DFT results

Crystal & Space group & System & Theory & Remark & Result \\
\hline
bare TiC(100) surface & - & surface Ti atom (bonded to 5 C; 0.1 Å below the surface's top heavy atom; one of 13 alike) & r2SCAN ΔSCF on r2SCAN+rVV10 geometries & its lab check passed, but had no case like this; its calibration, in a metal, may not carry over & core-level Ti 2p3/2 binding energy (from the Fermi level, calibrated to one measured line) 454.16 eV \\
TiCp2 adsorbed on Si-terminated C54-TiSi2(111) & - & - & r2SCAN+rVV10//rev-vdW-DF2 & the same calculation in rev-vdW-DF2 missed its lab check & formation energy (against Ti(s), CH4(g) and H2(g)) 10.32 eV \\
Si–Cr pair (neutral atoms, isolated) & - & lowest state found, impact parameter b = 0, vs. E$_{cm}$ & scalar-relativistic Hartree-Fock & not checked against measurements & distance of closest approach (at 1 eV) 1.994 Å; distance of closest approach (at 3 eV) 1.781 Å; distance of closest approach (at 10 eV) 1.475 Å; distance of closest approach (at 30 eV) 1.192 Å; distance of closest approach (at 100 eV) 0.918 Å; distance of closest approach (at 300 eV) 0.679 Å \\
amorphous SiO2 with 4.1 OH per nm² & - & reaction [C2H3O2]* + Ru(C6H6)(chd) → [C2H3O2]Ru(C6H6)* + chd (Ru(C6H6)(chd) = (benzene)(1,3-cyclohexadiene)ruthenium) at a full inhibitor layer of acetic acid (bound by AcOH + OH* → C2H3O2* + H2O; 3.4 per nm²), less one molecule per cell,, 1.45 nm² cell, gas at 10 Pa & transition-state theory on r2SCAN+rVV10 & not checked against measurements; from a constrained structure, not a true saddle; one patch of a glass that a learned potential made; other bonds change too; the constraint may raise the top; the slab has a lower form; the true top may be higher; with estimated vibrations & log10 of the net rate per site in s⁻¹, ignoring competing reactions (150 °C) -30.2; log10 of the net rate per site in s⁻¹, ignoring competing reactions (250 °C) -24.7; log10 of the net rate per site in s⁻¹, ignoring competing reactions (350 °C) -21.0 \\
the reactant complex of the gas-phase abstraction MoO2F2 + H → MoO2F + HF & - & doublet & ωB97X-D3(BJ) & - & Mo-F distance (bond that the reaction breaks) 1.84 Å; Mo-F Mayer bond order (bond that the reaction breaks) 0.82; H-F distance (bond that the reaction forms) 3.38 Å; H-F Mayer bond order (bond that the reaction forms) 0.00 \\
rhodium metal (Rh) & Fm$\bar{3}$m, No. 225 & Ir_Rh at the unstable stacking fault along the 1/6[11$\bar{2}$] slip path on (111) & RPBE on r2SCAN geometries & not checked against measurements & segregation energy (on the site nearest the fault plane, negative if bound) 0.049 eV; segregation energy (on the lowest site near the fault, negative if bound) -0.010 eV \\
InGaZnO$_{4}$ (amorphous, quench rate = 3 K/ps) & - & O atom (bonded to 1 In, 1 Ga and 1 Zn; 3.64 Å from the defect) at an O vacancy (charge +2; the missing O was bonded to 2 In, 1 Ga and 1 Zn; nearest metals In at 2.4 Å, In at 2.5 Å, Zn at 2.5 Å, Ga at 2.9 Å and Ga at 3.4 Å) & HSE06 on r2SCAN geometries & such values missed their lab check; a learned potential made the glass & quadrupole coupling C_Q of ¹⁷O 4.64 MHz \\
vapor-phase conversion of IrF$_{6}$ and AlI$_{3}$ into IrF$_{5}$I and AlFI$_{2}$ by exchange of ligands & - & - & PW6B95-D3(BJ)//ωB97X-D3(BJ) & not checked against measurements; strong spin-orbit coupling is left out & reaction enthalpy at 298 K -111.4 kJ/mol \\
adsorbate-free α-Al$_{2}$O$_{3}$(0001) & - & ordered monolayer of the thiol C6HF5S (R-SH → RS* + H*, R = pentafluorophenyl, H* on a surface anion) & BEEF-vdW on rev-vdW-DF2 geometries & this kind of calculation missed its lab check; at one density or more, a surface atom has sunk, which raises the work function, and another form may be as low & packing density with the lowest energy per molecule (out of 2.04, 2.56 and 3.41) 2.04 molecules/nm² \\
clean (10$\bar{1}$0) face of GaN & - & neutral O atom on N's site, 1.32 nm² slab cell & r2SCAN+rVV10 & this method missed its lab check; the reference has a trapped carrier, so it depends on that one's depth & segregation energy from the sixth atomic layer to the top atomic layer (negative if favourable) -1.82 eV; segregation energy from the sixth atomic layer to the second atomic layer (negative if favourable) -0.50 eV; segregation energy from the sixth atomic layer to the fourth atomic layer (negative if favourable) -0.18 eV \\
an adlayer of atomic F on Si-terminated TiSi(210) (axes b < c < a) & - & 0.97 nm² cell & rev-vdW-DF2 & not checked against measurements; the surface itself rearranges; at best metastable in rev-vdW-DF2; may be far too high, as forms that rebuild the surface were set aside & mean formation energy per adsorbate (18.5 per nm², against F2(g)) -3.55 eV \\
otherwise bare InP(001)-(2×4) with surface heterodimers & - & reaction AsH3(g) + Cl* → AsH2* + HCl(g) (exchange with a surface group; the molecule's H atom bonds to the surface group's Cl atom, and the rest of the molecule stays on the surface) at a surface In atom, adjacent P-H group, surface supercell of 2.77 nm² & HSE06-D3(BJ)//r2SCAN+rVV10 & not checked against measurements; the barrier may be largely the molecule's release from another site & activation barrier (from the adsorbed state) 0.81 eV; transition-state energy (relative to the separated reactants) 0.15 eV; reverse barrier (from the adsorbed products) 0.03 eV; overall barrier (largest rise from any state to a later one, desorption included) 1.15 eV \\
*CCCH$_{2}$O → *CCCHO + *H over Cu(111) & - & - & r2SCAN+rVV10//rev-vdW-DF2 & not checked against measurements & reaction energy (each species adsorbed separately) 0.25 eV \\
e + AsHF$_{2}$ → H + AsF$_{2}$+ + 2e (dissociative ionization, gas phase) & - & - & ωB97M-V//ωB97X-D3(BJ) & not checked against measurements & thermochemical threshold energy at 0 K 11.84 eV \\
β-silicon nitride & - & N-site As (As$_\text{N}$), N(6h) site, q = +2, off-site As resembling an interstitial-vacancy pair, phonon-electron scattering neglected, defect concentration 1×10²⁰ cm⁻³ & HSE06 (partly with r2SCAN force constants) + T-matrix and Boltzmann transport & the same calculation in r2SCAN missed its lab check on dopants that give free carriers; the defect's scattering is probably a little low; this method makes the pure crystal's conductivity far too high & lattice thermal conductivity at 300 K (perpendicular to c) 50.0 W/(m K); lattice thermal conductivity at 300 K (along c) 80.3 W/(m K) \\
aqueous [Fe(C$_{5}$H$_{7}$O$_{2}$)(OH)(H$_{2}$O)$_{3}$]⁺ ion & - & octahedral, sextet, ligand bound by 2 carbonyl O; ligand, in any protonation state: acetylacetonate & B3LYP-D4/C-PCM with 12 explicit outer waters & - & mean bond length from Fe to the ligand's carbonyl O 2.012 Å; mean bond length from Fe to hydroxide 1.907 Å; mean bond length from Fe to water 2.115 Å; number of hydrogen bonds donated to the outer waters 7; number of hydrogen bonds accepted from the outer waters 3 \\
amorphous InZnO_x (In/Zn = 5/1) & - & In atom (bonded to 6 O; 2.80 Å from the defect) at interstitial H (charge +1; as a hydroxyl; nearest metals In at 2.5 Å, In at 2.7 Å, In at 2.8 Å, In at 2.8 Å and In at 2.9 Å) & LAK on r2SCAN geometries & such values missed their lab check, which had only other elements; a learned potential made the glass & quadrupole coupling C_Q of ¹¹⁵In 196 MHz \\
V_O–N complex near the a-SiO$_{2}$/a-InGaZnO$_{4}$ interface & - & z = 3.3 Å into amorphous InGaZnO$_{4}$, with z = 0 at interface 1 & HISS & one site in one model; the glass itself may hold the carrier; the passivant doesn't stay bonded at the defect; includes a wider rearrangement of the stack; an unsure charge correction; its depth differs with its charge; the same calculation in HSE06 missed its lab check & transition level above valence band of amorphous InGaZnO4 (+4/+1) 2.59 eV \\
gas-phase reaction Ru(C2H5)Cp(CO) + cyclo[NHSiH2NHSiH2] → RuH(cyclo[NSiH2NHSiH2])(C2H5)Cp(CO) & - & second reactant: a molecular model of a silazane ring of two Si; surface modeled: silicon nitride & ωB97X-D3(BJ) & a species has a lower, rearranged form & Hirshfeld charge on the Ru in the product 0.44 e \\
aqueous [Cu(C$_{2}$H$_{4}$NO$_{2}$)(H$_{2}$O)$_{3}$]⁺ ion & - & square pyramidal, doublet, ligand bound by 1 O on N and 1 carbonyl O, protonated at amide N; ligand, in any protonation state: acetohydroxamate & ωB97M-V/SMD//B3LYP-D4 with no outer waters & - & Wiberg bond order from Cu to the ligand's O on N 0.28; Wiberg bond order from Cu to the ligand's carbonyl O 0.23; lowest Wiberg bond order from Cu to water 0.06; highest Wiberg bond order from Cu to water 0.16 \\
cyclo[CH(SiCl3)CHCHCHCH] adsorbed on Ni/Si-terminated NiSi(010) (axes b < a < c) & - & - & detailed balance with unit sticking on rev-vdW-DF2 & this method missed its lab check on binding energies & log10 of the desorption rate constant in s⁻¹ (200 °C) -4.4; log10 of the desorption rate constant in s⁻¹ (300 °C) -0.3; log10 of the desorption rate constant in s⁻¹ (400 °C) 2.6 \\
amorphous oxide with a metal composition of In:Ga:Zn = 3:1:2 & - & O atom (bonded to 3 In and 1 Zn; 3.17 Å from the defect) at an O vacancy holding one H (charge -1; as H on metal; the missing O was bonded to 3 In; nearest metals In at 1.5 Å, In at 2.2 Å, Ga at 2.5 Å, In at 2.7 Å and In at 3.5 Å) & r2SCAN & not checked against measurements; a learned potential made the glass; it may ionize in a larger cell; metals trap two of the electrons, and in HSE06 such forms are almost never as stable as charge +1; includes a lasting rearrangement of the glass; without the cell's charged background, about 0.2 eV higher per unit of positive charge; with the core hole its sign may differ & initial-state O 1s binding-energy shift (relative to its element's mean in the defect-free film) 0.00 eV; initial-state O 1s binding-energy shift (relative to the same atom without the defect) 0.07 eV \\
clean Si0.75Ge0.25(001)-2×1 & - & band of the Si-H stretch of SiH bonded to Ge and two Si (one mode per cell) at the reacting site after the step SiH2Cl2(g) → SiHCl2* + H* (at the two atoms of one dimer (bare Si and bare Si)), lateral cell size 2.4 nm² & r2SCAN+rVV10 & the product may have lower forms & harmonic wavenumber 2162 cm-1; anharmonic wavenumber (Morse estimate) 2082 cm-1; harmonic wavenumber with D in place of H 1555 cm-1 \\
PO_ads on ruthenium (0001) & - & - & rev-vdW-DF2 & - & shortest bond from adsorbate P to surface Ru 2.32 Å; O-P bond length within the adsorbate 1.49 Å \\
fcc Ag(111) with one adsorbed Ag atom per cell & - & 117 Å² surface cell & r2SCAN & - & mean Ag-Ag bond length between added atoms and the substrate 2.72 Å \\
SrTiO$_{3}$ crystallized in a perovskite lattice & - & P$\bar{1}$ phase, (111) film, biaxial strain of -0.5% & r2SCAN+rVV10 & not checked against measurements; its symmetry isn't settled & strain energy relative to the stress-free cell 2.9 meV per formula unit; mean in-plane stress (positive if tensile) -1.7 GPa \\
hydroxylated m-ZrO$_{2}$($\bar{1}$11) surface (4.5 bridging OH/nm²) & - & reaction O-H* + MoO2Cl2 → O-MoO2Cl* + HCl at a full inhibitor layer of acetylacetone (enol) (bound by Hacac + OH* → C5H7O2* + H2O; 3.0 per nm²), less one molecule per cell,, lateral cell area: 1.33 nm² & optB88-vdW//r2SCAN+rVV10 & not checked against measurements; the reference layer relaxed to a lower form & reaction energy (from the separated reactants to the separated products) -1.11 eV \\
gaseous SiCl2(OMe2) & - & name: dichloro(dimethyl ether)silicon & binary-encounter-Bethe (BEB) theory on Hartree-Fock orbitals with an ωB97M-V threshold & not checked against measurements & peak total electron-impact ionization cross section 16.4 Å²; electron energy at the peak of the ionization cross section 72 eV \\
a-HfO$_{2}$ slab with 6.7 surface OH per nm² & - & reaction O-H* + Hf(NMe2)4 → O-Hf(NMe2)3* + HNMe2 (Hf(NMe2)4 = tetrakis(dimethylamido)hafnium) at a full inhibitor layer of butylamine (bound by BuNH2 + OH* → C4H10N* + H2O; 4.2 per nm²), 1.19 nm² periodic slab, gas held at 10 Pa & transition-state theory on optB88-vdW//r2SCAN+rVV10 & not checked against measurements; a surface atom is drawn up, over an unknown barrier; an unconfirmed saddle; one patch of a glass that a learned potential made; with estimated vibrations & Arrhenius activation energy of the reaction from the adsorbed state (250 °C) 2.39 eV; log10 of the rate constant of the reaction from the adsorbed state in s⁻¹ (250 °C) -13.2; log10 of the reverse rate constant in s⁻¹ (250 °C) 10.4; log10 of the reaction probability per collision (250 °C) -23.5 \\
gas-phase reaction IrCp(CO)(NCMe) → IrCp(NCMe) + CO & - & NCMe: acetonitrile & r2SCAN-D4//PBE0-D3(BJ) & not checked against measurements & bond dissociation enthalpy at 298 K 285.3 kJ/mol \\
gas-phase reaction AlH2(CH3) → AlH + CH4 & - & - & ωB97M(2)//PBE0-D3(BJ) & the same calculation in ωB97M-V missed its lab check on main-group barriers & activation enthalpy at 298 K (one step) 318.7 kJ/mol \\
*WOF$_{4}$ → *WF$_{4}$ + *O over W(110) & - & - & harmonic transition-state theory on RPBE//rev-vdW-DF2 & - & log10 of the forward rate constant in s⁻¹ (200 °C) 10.4; log10 of the forward rate constant in s⁻¹ (300 °C) 10.7; log10 of the forward rate constant in s⁻¹ (400 °C) 11.0; log10 of the backward rate constant in s⁻¹ (300 °C, per site at unit coverages) 2.6; log10 of the reaction probability per collision from the gas (300 °C) 0.0 \\